Q: What does DFT (PBEsol) give for YMn2Ge2 [I4/mmm]?
A: The lowest Γ-point phonon frequency excluding acoustic modes (imaginary reported as negative) is 135.7 cm⁻¹.

Task: estimate the DFT (PBEsol) result for Rb2PdF2Cl2 [Pmm2].
Answer: lowest Γ-point phonon frequency excluding acoustic modes (imaginary reported as negative) 64.50 cm⁻¹, average electronic part of the relative permittivity 2.636 and isotropically averaged refractive index n(λ → ∞) 1.624

Q: What does DFT (r2SCAN) give for ordered Sc0.5Al0.5N [R3m] ((0001) biaxial strain, ε = +3%)?
A: The lowest Γ-point phonon frequency excluding acoustic modes (imaginary reported as negative) is 189.4 cm⁻¹, the average κL at 300 K is 50.75 W m⁻¹ K⁻¹, the in-plane (⊥ c) lattice thermal conductivity at 300 K is 55.71 W m⁻¹ K⁻¹, the κL along the c axis at 300 K is 40.83 W m⁻¹ K⁻¹ and the isotopically pure lattice thermal conductivity κ_pure at 300 K, averaged over x, y and z is 50.79 W m⁻¹ K⁻¹.

Task: estimate the SevenNet-0 (machine-learned potential) result for Zr2TiVN4 [I4/mmm] (remark: not the ground state).
Answer: lowest Γ-point phonon frequency excluding acoustic modes (imaginary reported as negative) 110.1 cm⁻¹